{"compound": "Sc4Pt2Cu3", "space_group": "P-3m1, no. 164", "method": "r2SCAN meta-GGA", "resistivity times mean free path along worst axis [×10⁻¹⁶ Ω m²]": 20.9}
{"compound": "MgFePd4Ga2", "space_group": "P4/mmm, no. 123", "method": "r2SCAN meta-GGA", "resistivity times mean free path along worst axis [×10⁻¹⁶ Ω m²]": 15.5}
{"compound": "Ca3YSb2", "space_group": "Immm, no. 71", "method": "r2SCAN+rVV10", "resistivity times mean free path along worst axis [×10⁻¹⁶ Ω m²]": 237}
{"compound": "ordered Ta0.2Nb0.8C", "space_group": "Immm, no. 71", "method": "r2SCAN meta-GGA", "resistivity times mean free path along worst axis [×10⁻¹⁶ Ω m²]": 8.21}
{"compound": "ScTi5Ga6", "space_group": "C2/m, no. 12", "method": "r2SCAN meta-GGA", "resistivity times mean free path along worst axis [×10⁻¹⁶ Ω m²]": 20.6, "spin polarisation of current [%]": 10}
{"compound": "SrNi4Sn6", "space_group": "I-42m, no. 121", "method": "r2SCAN meta-GGA", "resistivity times mean free path along worst axis [×10⁻¹⁶ Ω m²]": 19.6}
{"compound": "Ag2Te2Se", "space_group": "P-1, no. 2", "method": "r2SCAN+rVV10", "resistivity times mean free path along worst axis [×10⁻¹⁶ Ω m²]": 237}
{"compound": "Y4Ni2Zn5", "space_group": "P2/m, no. 10", "method": "r2SCAN meta-GGA", "resistivity times mean free path along worst axis [×10⁻¹⁶ Ω m²]": 19.4}